Q: What does PET-OMat-S (machine-learned potential) give for Cd1 S3 Se3 Zn5 (No. 8) (-1.5% biaxial strain in the (100) plane)?
A: The E_strained − E_unstrained is 3.767 meV per atom and the half-trace of the in-plane stress tensor (compression negative) is -1.804 GPa.